Calculated properties

formula & system & theory & nearest-neighbor distance averaged over all atoms [Å] & vertical distance between the film's topmost and bottommost nuclei [Å] & separation of the closest pair of atoms [Å] \\
\hline
(001) B1 ScSb surface & 14.7 Å film & DFT (PBE) & 2.898 & 12.03 & 2.837 \\